DFT results

When Nb2Se3 on GaN(000-1) is calculated with r²SCAN with HSE06 band edges (remark: this method failed its lab check), the φ_Bn is 0.61 eV and the φ_Bp is 2.54 eV.
We ran r²SCAN with hybrid band edges on the GaN/amorphous Sc0.7In0.3O1.5 interface (remark: a learned potential made the glass) and found that its VBM of GaN relative to Sc0.7In0.3O1.5 is 1.093 eV.
We ran r²SCAN+rVV10 on Pnna BiTaO4(010) on Pnnm RuP2(010) and found that its work of separation W_sep is 0.50 J m-2, its shortest film–substrate distance is 2.95 Å and its interface dipole Δ is -1.13 eV.
When Pnma NdBO3(011) covered by Fm-3m Li2O(111) is calculated with r²SCAN+rVV10 with HSE06 band edges (remark: 4f levels left out), the VBM of Li2O relative to NdBO3 is 0.15 eV and the CBM of Li2O relative to NdBO3 is 0.39 eV.
We ran r²SCAN+rVV10 on RuAl(110) on TeO2(100) (paratellurite structure) and found that its interfacial distance is 1.15 Å.
When MoSe2/GaS bilayer is calculated with r²SCAN+rVV10 with HSE06 band edges, the CBM of MoSe2 relative to GaS is -0.301 eV.
We ran r²SCAN+rVV10 on AlF3(10−10) covered by Au(001) (remark: this method failed a lab check: a work of adhesion's change between two substrates) and found that its work of separation W_sep is 0.20 J m-2, its work of adhesion W_ad (at most 2γ_metal) is 0.20 J m-2 and its Young contact angle θ_Y is 149 °.
We ran r²SCAN+rVV10 on WO2(111) covered by Ru(0001) and found that its work of separation W_sep is 2.88 J m-2, its work of adhesion W_ad (at most 2γ_metal) is 2.88 J m-2, its Young contact angle θ_Y is 96 ° and its interfacial distance is 1.99 Å.
We ran r²SCAN+rVV10 on Pnma NiGe(011)/Pna2_1 MgGeN2(100) (remark: this method failed a lab check: work of separation) and found that its work of separation W_sep is 2.31 J m-2.
We ran r²SCAN+rVV10 on Nb(110) on NiSi2(110) (fluorite structure) and found that its interfacial distance is 2.05 Å.
When F-43m InP(100) on Cmce BaB2Se6(001) is calculated with r²SCAN+rVV10 with HSE06 band edges, the VBM of InP relative to BaB2Se6 is 1.44 eV and the CBM of InP relative to BaB2Se6 is 0.23 eV.
We ran r2SCAN on the Si/amorphous Al2Hf2O7 interface (remark: a learned potential made the glass; this method failed its lab check) and found that its dielectric film density is 6.537 g/cc and its high-frequency dielectric constant of the insulator is 3.517.